According to DFT-PBEsol, cubic NiMo3 [Pm-3n] has a DOS near E_F (about ±0.2 eV) of 1.047 states/eV per atom, an arithmetic mean of the Voigt and Reuss shear moduli of 115.9 GPa, a modulus of elasticity (Hill average) of 304.3 GPa, a C11 of 511.6 GPa, a C12 of 150.1 GPa and a C44 of 85.41 GPa.

At the r2SCAN+D3(BJ) level, SnPtS3Se [Cm] (+2% uniaxial strain along [001]) shows a cell parameter a of 13.05 Å, a b of 3.623 Å, a cell length c of 6.412 Å, a density ρ of 6.076 g/cm^3, a mean nearest-neighbour distance of 2.454 Å and a shortest Sn–neighbor distance in the first coordination shell of 2.560 Å.